DFT results

crystal, system, theory, remark, zinc 2p core-level binding energy minus its mean value in the film without defects [eV]
amorphous In-Ga-Zn oxide (In:Ga:Zn = 1:3:6), "Zn atom (neighbours O at 1.85, 1.90 and 1.91 Å; nearest metal Zn at 2.97 Å; 2.32 Å from the defect) at an O vacancy (charge +2; the missing O was bonded to 1 In, 2 Ga and 1 Zn; nearest metals Zn at 2.3 Å, In at 2.6 Å, Ga at 2.8 Å, Ga at 2.9 Å and Ga at 3.1 Å)", LAK ΔSCF on r2SCAN geometries, "not checked against measurements; a learned potential made the glass; without the cell's charged background, about 0.2 eV higher per unit of positive charge", 0.81